Simulation summary

| Formula | System | Theory | Remark | Al-Cl distance in the product between the atoms that were meant to bond [Å] |
|---|---|---|---|---|
| AlN(10-10) surface with one terminal Al-F bond per top-layer Al and one terminal N-H bond per top-layer N | etch step *Al + *NH2 + HCl(g) → *Al-Cl + NH3(g) (HCl turning NH2 into NH3; once the site has reacted with 1 HCl), computational cell spanning 0.93 nm² in the surface plane | r2SCAN+rVV10 | includes the relief of any strain from the step before | 3.85 |